Simulation summary

a-InGaO (In:Ga = 1:2), O atom (bonded to 3 Ga at 1.82 to 2.06 Å), defect-free, quenched sample 6 by HSE06 on r2SCAN geometries (remark: such values missed their lab check; a learned potential made the glass; the sign means little, as η is near 1) => quadrupole coupling C_Q of ¹⁷O -5.15 MHz
a-InZnO (In:Zn = 5:1), O atom (bonded to 2 In and 1 Zn; 3.96 Å from the defect) at an O vacancy holding two H (charge 0; as two H on metals; the missing O was bonded to 3 In; nearest metals In at 1.8 Å, In at 2.3 Å, In at 2.4 Å, In at 3.1 Å and In at 3.3 Å) by r2SCAN (remark: such values missed their lab check; a learned potential made the glass) => quadrupole coupling C_Q of ¹⁷O -3.45 MHz, field-gradient asymmetry η 0.76
a-InGaZnO (In:Ga:Zn = 2:3:1), O atom (bonded to 1 In and 2 Ga; to 2 In and 2 Ga without the defect; 2.80 Å from the defect) at an O vacancy with one H 2.9 Å away (charge -1; as H on metal; the missing O was bonded to 2 In and 2 Ga; the metals nearest to the vacant site are Zn at 0.9 Å, In at 2.2 Å, In at 2.4 Å, Ga at 2.6 Å and Zn at 3.4 Å) by r2SCAN (remark: such values missed their lab check; a learned potential made the glass; metals trap two of the electrons, and in HSE06 such forms are almost never as stable as charge +1) => quadrupole coupling C_Q of ¹⁷O -4.39 MHz, field-gradient asymmetry η 0.69
amorphous In-Ga-Zn oxide (In:Ga:Zn = 4:1:1), O atom (bonded to 2 In and 1 Ga; 2.86 Å from the defect) at an O vacancy (charge +2; the missing O was bonded to 3 In; nearest metals In at 2.3 Å, In at 2.4 Å, In at 2.8 Å, In at 3.6 Å and In at 3.6 Å) by HSE06 on r2SCAN geometries (remark: such values missed their lab check; a learned potential made the glass; includes a lasting rearrangement of the glass) => quadrupole coupling C_Q of ¹⁷O 6.11 MHz
amorphous In-Ga-Zn oxide (In:Ga:Zn = 1:3:6), O atom (bonded to 1 In, 1 Ga and 2 Zn; 2.50 Å from the defect) at an O vacancy with one H 3.7 Å away (charge -1; as H on metal; the missing O was bonded to 1 Ga and 3 Zn; the metals nearest to the vacant site are Ga at 1.3 Å, Ga at 1.7 Å, Zn at 2.3 Å, Zn at 3.3 Å and Zn at 3.4 Å) by HSE06 on r2SCAN geometries (remark: such values missed their lab check; a learned potential made the glass; metals trap two of the electrons, and in HSE06 such forms are almost never as stable as charge +1; the sign means little, as η is near 1) => quadrupole coupling C_Q of ¹⁷O -1.99 MHz
amorphous Ga2O3, O atom (bonded to 3 Ga at 1.83 to 1.85 Å), defect-free, quenched sample 8 by HSE06 on r2SCAN geometries (remark: such values missed their lab check; a learned potential made the glass) => quadrupole coupling C_Q of ¹⁷O 5.36 MHz
a-GaZnO (Ga:Zn = 1:1), O atom (bonded to 1 Ga and 2 Zn; 3.48 Å from the defect) at an O vacancy (charge +2; the missing O was bonded to 2 Ga and 1 Zn; nearest metals Ga at 2.0 Å, Ga at 2.1 Å, Zn at 2.1 Å, Ga at 2.2 Å and Ga at 3.2 Å) by LAK on r2SCAN geometries (remark: such values missed their lab check; a learned potential made the glass; includes a lasting rearrangement of the glass) => quadrupole coupling C_Q of ¹⁷O 5.60 MHz
amorphous Ga-Zn oxide (Ga:Zn = 2:1), O atom (bonded to 3 Ga and 1 Zn; 3.37 Å from the defect) at interstitial H (charge -1; as a hydroxyl; nearest metals Ga at 2.4 Å, Ga at 2.4 Å, Ga at 2.7 Å, Zn at 2.8 Å and Ga at 3.1 Å) by LAK on r2SCAN geometries (remark: such values missed their lab check; a learned potential made the glass; metals trap two of the electrons; includes a lasting rearrangement of the glass) => quadrupole coupling C_Q of ¹⁷O 2.03 MHz
a-InZnO (In:Zn = 1:5), O atom (neighbours Zn at 1.98 Å (which has 4 O), Zn at 2.00 Å (4 O), Zn at 2.11 Å (2 O), In at 2.11 Å (5 O); H at 2.30 Å; 2.3 Å from the defect) at an O vacancy with one H 2.3 Å away (charge -1; as H on metal; the missing O was bonded to 1 In and 4 Zn; the metals nearest to the vacant site are Zn at 1.5 Å, Zn at 1.7 Å, Zn at 2.0 Å, Zn at 2.4 Å and In at 2.4 Å) by r2SCAN (remark: such values missed their lab check; a learned potential made the glass; it may ionize in a larger cell; metals trap two of the electrons, and in HSE06 such forms are almost never as stable as charge +1; the sign means little, as η is near 1) => quadrupole coupling C_Q of ¹⁷O 2.16 MHz, field-gradient asymmetry η 0.98
a-InGaO (In:Ga = 1:1), O atom (bonded to 2 In and 2 Ga; 3.00 Å from the defect) at interstitial H (charge -1; as a hydroxyl; nearest metals In at 2.4 Å, Ga at 2.6 Å, In at 2.8 Å, Ga at 3.1 Å and Ga at 3.3 Å) by HSE06 on r2SCAN geometries (remark: such values missed their lab check; a learned potential made the glass; metals trap two of the electrons, and in HSE06 such forms are almost never as stable as charge +1) => quadrupole coupling C_Q of ¹⁷O -2.70 MHz
amorphous In-Zn oxide (In:Zn = 1:2), O atom (bonded to 1 In and 3 Zn at 1.90 to 2.15 Å), defect-free, quenched sample 7 by r2SCAN (remark: such values missed their lab check; a learned potential made the glass) => quadrupole coupling C_Q of ¹⁷O -1.68 MHz, field-gradient asymmetry η 0.20
a-InGaO (In:Ga = 2:1), O atom (bonded to 3 In; 2.76 Å from the defect) (the higher in coupling of 2 such) at an O vacancy holding one H (charge +1; as H on metal; the missing O was bonded to 2 In and 1 Ga; nearest metals Ga at 1.9 Å, In at 2.1 Å, In at 2.2 Å, In at 3.4 Å and In at 3.6 Å) by HSE06 on r2SCAN geometries (remark: such values missed their lab check; a learned potential made the glass) => quadrupole coupling C_Q of ¹⁷O 4.03 MHz
amorphous In-Ga-Zn oxide (In:Ga:Zn = 2:1:1), O atom (bonded to 2 In and 2 Zn; 3.28 Å from the defect) at interstitial H (charge -1; as H on metal; nearest metals In at 1.8 Å, In at 2.7 Å, Zn at 2.8 Å, Zn at 2.9 Å and Zn at 3.5 Å) by LAK on r2SCAN geometries (remark: such values missed their lab check; a learned potential made the glass; usually not the lowest form at this charge) => quadrupole coupling C_Q of ¹⁷O 4.00 MHz
a-InGaZnO (In:Ga:Zn = 3:1:2), O atom (bonded to 2 In and 2 Zn; 2.84 Å from the defect) at an O vacancy (charge +2; the missing O was bonded to 3 In; nearest metals In at 2.5 Å, In at 2.6 Å, In at 3.0 Å, Zn at 3.2 Å and Zn at 3.4 Å) by HSE06 on r2SCAN geometries (remark: such values missed their lab check; a learned potential made the glass) => quadrupole coupling C_Q of ¹⁷O -3.04 MHz
a-InGaZnO (In:Ga:Zn = 1:2:1), O atom (bonded to 2 In, 1 Ga and 1 Zn; 2.89 Å from the defect) at an O vacancy (charge +2; the missing O was bonded to 1 In, 2 Ga and 1 Zn; nearest metals In at 2.2 Å, Ga at 2.3 Å, Ga at 2.3 Å, Zn at 2.4 Å and Ga at 3.2 Å) by r2SCAN (remark: such values missed their lab check; a learned potential made the glass; includes a lasting rearrangement of the glass) => quadrupole coupling C_Q of ¹⁷O 3.45 MHz, field-gradient asymmetry η 0.60
a-InGaO (In:Ga = 3:1), O atom (bonded to 4 In; 3.21 Å from the defect) at an O vacancy holding two H (charge +2; as one H on metal and a hydroxyl; the missing O was bonded to 4 In; nearest metals In at 2.2 Å, In at 2.2 Å, In at 2.2 Å, In at 2.7 Å and In at 3.8 Å) by HSE06 on r2SCAN geometries (remark: such values missed their lab check; a learned potential made the glass) => quadrupole coupling C_Q of ¹⁷O -1.95 MHz